DFT results

## titanium tin sulfide (TiSn<sub>3</sub>S<sub>8</sub>) (P2/m), sheet, 1 ML
r2SCAN meta-GGA results
electron affinity: 5.94 eV

## intermetallic Sr<sub>2</sub>MgBi<sub>2</sub> (Cmc2<sub>1</sub>), (100) face, 9.7 Å slab
DFT-LDA results
electron affinity: 3.59 eV

## lead oxide (PbO<sub>2</sub>) (C2/m), (001) face, 8.4 Å slab
HSE06 hybrid DFT results
electron affinity: 7.29 eV

## cesium palladium sulfide (Cs<sub>2</sub>PdS<sub>2</sub>) (Cmc2<sub>1</sub>), (010) face, 12.5 Å slab
DFT (PBEsol) results
electron affinity: 2.08 eV

## ordered Mg<sub>0.4</sub>Cd<sub>0.6</sub>S (I-4m2), (100) face, 6.1 Å slab
HSE12s results
electron affinity: 3.45 eV

## AgBS2, (100) film, about 13 Å thick (on the ordered crystal's own axes), with Se for the outermost S
r2SCAN meta-GGA results
electron affinity: 4.18 eV

## CdZn3Se2Te2 (R3m), (11-20) surface, 8.4 Å film
DFT (PBEsol) results
electron affinity: 3.82 eV

## BeZn2SeTe2 (P3m1), (11-20) surface, 10.2 Å film
BEEF-vdW results
electron affinity: 3.80 eV

## potassium palladium sulfide (K<sub>2</sub>PdS<sub>2</sub>) (Pbam), (100) face, 13.6 Å slab
HSE06 hybrid DFT results
electron affinity: 2.76 eV

## NaBeP (P4/nmm), (101) surface, 13.0 Å film
r2SCAN meta-GGA results
electron affinity: 3.55 eV

## IrBaGeO<sub>6</sub> (P312), (11-20) face, 10.2 Å slab
HSE06 hybrid DFT results
remark: not the ground state
electron affinity: 5.90 eV

## potassium chloride (KCl<sub>3</sub>) (P-1), (001) face, 22.8 Å slab
rSCAN results
electron affinity: 4.66 eV

## Hg2Zn3Se2Te3 (R3m), (11-20) surface, 8.6 Å film
HISS results
electron affinity: 3.97 eV

## barium strontium cadmium arsenide (BaSrCdAs<sub>2</sub>) (Cmc2<sub>1</sub>), (100) face, 4.5 Å slab
DFT (PBEsol) results
electron affinity: 1.72 eV

## ordered InP<sub>0.5</sub>As<sub>0.5</sub> (Pmn2<sub>1</sub>), (110) face, 8.2 Å slab
DFT (PBEsol) results
electron affinity: 4.11 eV

## CdClI (P2<sub>1</sub>/m), sheet, 2-layer
r2SCAN+D3(BJ)+SOC results
electron affinity: 3.45 eV

## AgRaPoF (P4/nmm), (100) face, 9.4 Å slab
HSE06 hybrid DFT results
electron affinity: 2.65 eV

## scheelite-type ScLiF<sub>4</sub>, (001) face, 10.0 Å slab
HSE12s results
electron affinity: 2.18 eV

## cadmium mercury telluride (Cd<sub>2</sub>HgTe<sub>3</sub>) (Imm2), (010) face, 6.9 Å slab
HSE06 hybrid DFT results
electron affinity: 3.62 eV

## Sc<sub>2</sub>GeTe<sub>4</sub> (P-1), (001) face, 19.2 Å slab
r2SCAN+SOC results
electron affinity: 4.67 eV

## lead tin selenide (Pb<sub>3</sub>SnSe<sub>4</sub>) (I4/mmm), (100) face, 12.1 Å slab
DFT (PBEsol) results
electron affinity: 3.58 eV

## InB<sub>2</sub>P<sub>2</sub>As (P3m1), (11-20) face, 7.0 Å slab
DFT (PBEsol) results
electron affinity: 4.61 eV

## TlO<sub>4</sub>Br (Pnma), (001) face, 3.8 Å slab
DFT-LDA results
electron affinity: 4.62 eV

## ordered Ga<sub>0.6</sub>Al<sub>0.4</sub>Sb (C2), (100) face, 14.5 Å slab
HSE06 hybrid DFT results
electron affinity: 4.28 eV